{"formula": "YNaSSe", "sg": "Cmmm", "xc": "GW (G0W0@PBEsol)", "calculated band gap [eV]": 3.0}
{"formula": "ZrPd2Zn", "sg": "I4/mmm", "xc": "DFT-r2SCAN", "resistivity from phonons at 300 K (in the basal plane) [μΩ cm]": 32.33, "resistivity from phonons at 300 K (along c) [μΩ cm]": 43.60, "electron-phonon coupling constant λ": 0.339, "electrons' mean free path at 300 K [nm]": 22.40}
{"formula": "BaIn2", "sg": "Imma", "case": "(001) in-plane biaxial strain of -0.75%", "xc": "DFT (LDA)", "density of states within about 0.2 eV of the Fermi level [states/eV per atom]": 0.254}
{"formula": "CoAl2", "sg": "Cmcm", "xc": "HSE12s", "bulk modulus [GPa]": 155}
{"formula": "CoNiZnGe", "sg": "I-4m2", "xc": "HSE12s", "density of states within about 0.2 eV of the Fermi level [states/eV per atom]": 0.238, "mean Fermi velocity [10⁵ m/s]": 8.642}
{"formula": "Ba2LaTaO6", "sg": "R-3", "xc": "MACE-MPA-0+D3(BJ) (machine-learned potential)", "volume [Å³/atom]": 16}
{"formula": "YScAlN3", "sg": "P3m1", "case": "+2.4% [1-100] uniaxial strain", "xc": "PET-OMAD-S (machine-learned potential)", "energy relative to the unstrained cell [meV/atom]": 5.145, "uniaxial stress, positive in tension [GPa]": 5.941}
{"formula": "PdNi2Al", "sg": "P4/mmm", "case": "7.5 GPa", "xc": "DFT-HSE06", "remark": "without LO-TO splitting", "top optical phonon [cm-1]": 318}